Computed values

According to SevenNet-0 (machine-learned potential), monoclinic ordered Sn<sub>0.5</sub>Ge<sub>0.5</sub>Sb<sub>2</sub>Te<sub>4</sub> [Cm, no. 8] (remark: without LO-TO splitting) has a highest phonon wavenumber at q = 0 (without LO–TO splitting) of 146 cm⁻¹.
At the GGA-PBE level, orthorhombic ordered In<sub>0.5</sub>Al<sub>0.5</sub>As<sub>0.5</sub>Sb<sub>0.5</sub> [Pmm2, no. 25] ((001) biaxial strain, ε<sub>∥</sub> = +2.4%, ε<sub>⊥</sub> = 0) (remark: without LO-TO splitting) shows a highest phonon wavenumber at q = 0 (without LO–TO splitting) of 300 cm⁻¹.